Computed values

With PBEsol, we obtain for a thin (110)-oriented layer of GaNiSc2 (thickness: approx. 9 Å, indexing: ordered cell, substitution: Pd for outermost Ni) a calculated band gap of 0.00 eV. Calculations on Mn substituting for Fe in tetragonal ZnPt2Fe (P4/mmm, #123) (1-in-8 replacement) with r2SCAN yield a density of states N(E) averaged over approximately EF ± 0.4 eV of 0.414 states/eV per atom, a spin polarisation in the vicinity of the Fermi level of -43.40 %, a net spin magnetization integrated over the cell of 30.19 μ_B and a largest on-site spin moment of 4.029 μ_B. Calculations on Se substituting for N in tetragonal Al2InNP2 (I-4m2, #119) (1-in-5 replacement) with HSE06 yield a calculated largest eigenvalue gap in the neighborhood of the Fermi level of 1.093 eV and a calculated ε(lowest unoccupied) − ε(highest occupied) of 0.000 eV. With HSE06, we obtain for orthorhombic Ni2YbAsP (Fmm2, #42) a calculated band gap of 0.00 eV. Calculations on an atomically thin sheet of tetragonal ThNAt (P4/nmm, #129) (3 layers thick) with r2SCAN+rVV10 yield an electron affinity of 2.85 eV. With r2SCAN, we obtain for Tl substituting for Hg in Ag2HgSnS2Te2 (C2) (1 in 4) a substitutional energy of 0.21 eV. Calculations on an atomically thin sheet of trigonal Zr2HfS6 (P-31m, #162) (3 layers thick) with HSE06+D3 yield an electron affinity of 5.10 eV. With r2SCAN, we obtain for H substituting for O in tetragonal Al2MgO4 (I41/amd, #141) (1-in-16 replacement) a lattice parameter a of 5.718 Å, a unit cell dimension c of 8.127 Å and a change in cell volume per atom of 0.759 %. Calculations on a neutral As interstitial in In2Ga4As5Sb (C2) (24-atom cell) with optB88-vdW yield a calculated ε(lowest unoccupied) − ε(highest occupied) of 0.000 eV. With PBEsol, we obtain for hexagonal MoTaSi (P-62m, #189) (remark: without LO-TO splitting) a highest-frequency Γ mode without LO–TO splitting of 468 1/cm. With r2SCAN, we obtain for Ge substituting for Bi in rhombohedral Bi2Au3Rb2Fr (R-3m, #166) (1-in-8 replacement) (remark: doubtful: the moment doesn't fit the electron count, so bands are partly filled on this k-mesh) a net spin magnetization integrated over the cell of 0.749 μ_B and a largest on-site spin moment of 0.115 μ_B. Calculations on a (001) film of CoNi (about 8 Å thick ({10-11} on the underlying hexagonal axes)) with HLE17 yield a work function of 4.96 eV. With r2SCAN, we obtain for monoclinic Ni2Pd4Si5Ge3 (Cm, #8) a mean atomic volume of 15.3 Å^3/atom. With r2SCAN, we obtain for Ir substituting for Cu in infinite-layer CuCaO2 (1-in-8 replacement) a density of states N(E) averaged over approximately EF ± 0.4 eV of 0.139 states/eV per atom, a spin polarisation in the vicinity of the Fermi level of -55.87 % and a net spin magnetization integrated over the cell of 2.105 μ_B. Calculations on monoclinic Y6As5Bi (C2/m, #12) with r2SCAN yield a lattice parameter a of 7.244 Å, a lattice constant b of 12.54 Å, a unit cell dimension c of 7.234 Å, a mass density of 5.992 g/cm^3, an average nearest-neighbor distance ⟨dNN⟩ of 2.895 Å and a β (conventional cell) of 109.5 °. With rMS-RPBEl, we obtain for the (100) surface of BaMg2AuSi (I4mm) (4.5 Å film) (remark: doubtful) a density of states N(E) averaged over approximately EF ± 0.2 eV of 0.642 states/eV per atom.